Calculated properties

Sr2Au2ZnSi5 [Amm2], -1% uniaxial strain along [100] | HSE06 | calculated band-gap energy 0.0 eV
CaRh2C2 [Fddd, no. 70] | HSE06 | calculated band-gap energy 0.0 eV
MoSeTe [P3m1, no. 156] | HSE06 | calculated band-gap energy 0.0 eV
MgY3O [Pmmm, no. 47] | rMS-RPBEl | calculated band-gap energy 0.0 eV
MoAs [P-6m2, no. 187], -1% uniaxial strain along [0001] | HSEsol+SOC | calculated band-gap energy 0.0 eV
SnPbGe3Si3 [Pm, no. 6], +2% biaxial strain in the (001) plane | OFR2 | calculated band-gap energy 0.0 eV
Rb2V2Br5Cl [Amm2] | HSE06 (remark: not the ground state) | calculated band-gap energy 3.3 eV
La2Sc2Sn2N [I4/mmm, no. 139], on the lattice of La2Sc2Ge2N | r2SCAN | calculated band-gap energy 0.0 eV
Be2AsN3 [Cmc2_1, no. 36], at 10 GPa | r2SCAN | calculated band-gap energy 4.3 eV
LiFeZrSnO6 [R3] | HSE06 (remark: not the ground state) | calculated band-gap energy 3.6 eV
NbTiZnIn [P4mm, no. 99], on the lattice of HfTiZnIn | LDA | calculated band-gap energy 0.0 eV
InB4PSb4 [I-4] | PBEsol | calculated band-gap energy 0.7 eV
Li3VTe4 [P-43m, no. 215] | RS-DDH | calculated band-gap energy 2.4 eV
Cs2NaP [P63/mmc] | evGW0@r2SCAN | calculated band-gap energy 1.1 eV
CdAu2Sn [Pm, no. 6], on the lattice of MgAu2Sn | HSE12 | calculated band-gap energy 0.0 eV
Li3NbS3Te [R3m, no. 160], -1% biaxial strain in the (0001) plane | DSH | calculated band-gap energy 4.3 eV
TiZrVSe6 [R3], on the lattice of TiZrSnSe6 | rVV10 | calculated band-gap energy 0.0 eV
TiPtGe [P-62m, no. 189] | r2SCAN | calculated band-gap energy 0.0 eV
AgBO2 [C2/m, no. 12] | HSE06 | calculated band-gap energy 3.3 eV
NaLiMgTe2 [I-4m2, no. 119] | SCAN+rVV10 | calculated band-gap energy 2.3 eV
BaAg2SnS3Se [P1] | r2SCAN | calculated band-gap energy 0.7 eV
CoSi2 [I4/mcm], at 6 GPa | HSE06 | calculated band-gap energy 0.0 eV
NbMo4Pt2Cu [P-4m2, no. 115] | HSE06 | calculated band-gap energy 0.0 eV
BaSrAg2P2 [P-3m1, no. 164] | M05-2X | calculated band-gap energy 2.8 eV
HfZnBi [I4/mmm, no. 139] | optB88-vdW | calculated band-gap energy 0.0 eV
GeSn3O8 [Pmmm, no. 47] | HSE06 | calculated band-gap energy 2.7 eV
Ta5Mo3 [P4/mmm, no. 123] | vdW-DF3-opt1 | calculated band-gap energy 0.0 eV
BaAgSeF [P4/nmm], +2% uniaxial strain along [100] | HSE06 | calculated band-gap energy 2.2 eV
MgPt3Se8 [R-3m, no. 166] | rVV10 | calculated band-gap energy 0.0 eV
H8N2IBr [P4mm, no. 99] | DD-r2SCANH | calculated band-gap energy 6.4 eV
YZnAsS [R-3m, no. 166] | HSE06+D3(BJ) | calculated band-gap energy 1.0 eV
Sn2Pt2S7Te [Cm, no. 8], +3.6% shear strain between [001] and [010] | HSEsol | calculated band-gap energy 1.1 eV